## tetragonal Co2LaP2(100) surface (space group P4/nmm), 4.0 Å thick layer
HSE06 hybrid DFT results
remark: doubtful: it includes the strain energy of another functional's geometry
E_surf: 1.02 J/m^2